InTaO2F2 in P4/mmm | DFT-HSE06 | net spin moment: 0.0 μB/atom
AcGaO$_{6}$SrTi in P2$_{1}$/m | PBE0 | net spin moment: 0.0 μB/atom